compound & space group & case & method & remark & result \\
\hline
monoclinic BiVO$_4$(010) on orthorhombic TlF(100) & - & - & r2SCAN+rVV10 with HSE06 band edges & - & VBO (film relative to the substrate) -1.24 eV; CBO (film relative to the substrate) -1.59 eV \\
AlBO$_3$/GaN interface & - & - & r2SCAN with hybrid band edges & a learned potential made the glass & VBO (semiconductor relative to the insulator) 1.74 eV \\
CaTi3N4 & R-3m & - & DFT (r2SCAN) & - & mass per unit volume 4.78 g/cc; ΔE vs. competing phases 13 meV/atom; cohesive energy E$_c$ 6.19 eV per atom; electronic density of states at the Fermi level N(E$_F$) 0.26 per eV per atom \\
L12 VRh$_3$(100)/orthorhombic AlGaN$_2$(100) [wurtzite (11-20)] interface & - & - & r2SCAN+rVV10 & - & shortest interatomic distance across the interface 1.87 Å; interface dipole 0.637 eV \\
MgPd11P2 & P4/mmm & - & DFT (r2SCAN) & - & magnetic moment per atom 0.00 μB/atom \\
LaRuSiO & P4/nmm & - & DFT-PBEsol & - & shear modulus of elasticity 47 GPa; elastic modulus (E) 123 GPa \\
Fm-3m Au(111) on F-43m BAs(111)B, fit 2 & - & - & r2SCAN+rVV10 & - & shortest interatomic distance across the interface 2.04 Å; interface dipole 0.153 eV \\
V$_5$Si$_3$ on SiGe(110) & - & - & r2SCAN with HSE06 band edges & - & barrier height Φ$_{Bn}$ 0.646 eV; barrier height Φ$_{Bp}$ 0.388 eV \\
interface between Hf(0001) and MgO(110) & - & - & r2SCAN+rVV10 & this method failed a lab check: a work of adhesion's change between two substrates & ideal work of separation 2.46 J/m^2; W$_{adh}$ (upper limit 2 × metal surface energy) 2.46 J/m^2; contact angle 82.3 degrees \\
In4GaN5 & P21 & (10-2) surface & DFT (r2SCAN) & - & specific surface energy 1.58 J/m^2 \\
Zn0.0625Cd0.9375Se/Cd0.5Mg0.5Se on Zn0.125Cd0.875Se(001) & - & - & HSE06 + SOC & - & CBO (second layer relative to the first layer) 0.543 eV; VBO (first layer relative to the second layer) 0.385 eV; calculated bandgap of the first layer 1.41 eV; calculated bandgap of the second layer 2.34 eV \\
cubic RbBr(110) on hexagonal K$_3$P(0001), lattice match 2 & - & - & r2SCAN+rVV10 with HSE06 band edges & - & VBO (film relative to the substrate) -4.35 eV; CBO (film relative to the substrate) 0.134 eV \\